DFT results

Task: estimate the PBEsol on r2SCAN+rVV10 geometries result for an unsupported 8-cation-layer (011) slab cleaved from ferroelectric o-ZrO2 (Pca21) (c as the polar axis, 1 surface oxygen exchanged one-for-one for NH on each side per 38 Å² cell) (remark: not checked against measurements).
Answer: relative energy of the parent bulk polymorph, referenced to bulk monoclinic P21/c 52.3 meV per cation

Task: estimate the one-shot HSE06 on r2SCAN+rVV10 orbitals and geometries result for an unsupported 8-cation-layer (101) slab cleaved from ferroelectric o-Hf0.5Zr0.5O2 (Pca21) (polar c axis, alternating Hf and Zr planes, 3 O adsorbed as peroxide on each surface per 37 Å² cell) (remark: not checked against measurements).
Answer: relative energy of the parent bulk polymorph, referenced to bulk monoclinic P21/c 66.1 meV per cation

Q: What does HSE06 on r2SCAN+rVV10 geometries give for a free-standing (101) film of 6 cation layers cut from polar orthorhombic (Pmn21) HfO2 (indexed on a 3.4 × 5.1 × 3.8 Å cell, with 1 H2O taken up on each face per 26 Å² cell, faces named by its polarization as cut) (remark: not checked against measurements)?
A: The relative energy of the parent bulk polymorph, referenced to bulk monoclinic P21/c is 135.6 meV per cation.